DFT results

DFT (PBEsol) predicts that trigonal RhAgRb₂I₆ in No. 164 has a volume of 38 Å³ per atom.
r2SCAN+rVV10 predicts that orthorhombic MgCl₂ in No. 62 has a net magnetic moment of 0.0 μB per atom.